Simulation summary

Crystal; Space group; System; Theory; Result
tetragonal KLaTi₂O₆; P4/mmm, no. 123; -1.6% biaxial strain parallel to (001); PET-OMat-S (machine-learned potential); "energy relative to the unstrained cell 6.261 meV/atom; mean in-plane stress, positive in tension -5.250 GPa"
monoclinic LiCu₇O₄; C2/m, no. 12; -; PBE+D4; mean electron effective mass 2.67 m_e